Formula	Symmetry	Case	experiment	Functional	Result
Cu<sub>2</sub>PtPd<sub>5</sub>	I4/mmm	-	-	PET-OMat-S (machine-learned potential)	transverse elastic wave velocity in the polycrystal 2.040 km/s; Debye temperature derived from elastic moduli 280.5 K
Sr<sub>4</sub>Sb<sub>2</sub>O	I4mm	ε_[001] = +1%, uniaxial	-	DFT (r2SCAN)	lowest optical phonon frequency at Γ (imaginary shown as negative) 69.25 cm⁻¹; average high-frequency dielectric constant 7.145; directionally averaged long-wavelength refractive index 2.673
chalcopyrite GaCuSe<sub>2</sub>	-	at 1 GPa	GaCuSe2 (chalcopyrite, I-42d) at ambient pressure: a = 5.614, c = 11.022 Å (X-ray diffraction), density = 5.56 g/cm³	DFT (r2SCAN)	unit-cell edge length a 5.584 Å; c-axis length 11.05 Å; calculated density 5.612 g/cm^3; mean nearest-neighbour distance 2.403 Å; distance from copper to the closest atom in its first coordination shell 2.397 Å; longest center-to-vertex distance in the Cu coordination polyhedron 2.397 Å
BaRh2GaAs	I4mm	-	-	SevenNet-0 (machine-learned potential)	volume per atom 21.5 A^3/atom
Pb<sub>3</sub>GeO<sub>8</sub>	R-3	-	-	PET-OMat-S (machine-learned potential)	lowest optical phonon frequency at Γ (imaginary shown as negative) 33.28 cm⁻¹
zinc-blende AlAs	F-43m	+3.6% shear strain between [001] and [110]	unstrained AlAs (zincblende, F-43m): electron mobility = 294 cm²/(V s), hole mobility = 105 cm²/(V s)	PBEsol on HSE06 bands + spin-orbit coupling	300 K electron mobility averaged over x, y and z 442.9 cm² V⁻¹ s⁻¹; Tr(μ<sub>h</sub>)/3 at T = 300 K 365.0 cm² V⁻¹ s⁻¹
ZnRh<sub>3</sub>Ca<sub>2</sub>	R-3m	-	-	DFT (PBEsol)	C<sub>33</sub> 196.6 GPa; C<sub>44</sub> 38.11 GPa; ν<sub>H</sub> 0.333; polycrystalline longitudinal sound velocity 4.948 km/s; transverse elastic wave velocity in the polycrystal 2.478 km/s; Debye temperature derived from elastic moduli 320.2 K
HfCa<sub>2</sub>OS<sub>3</sub>	Immm	-	-	hybrid DFT (HSE06)	theoretical E<sub>gap</sub> 2.43 eV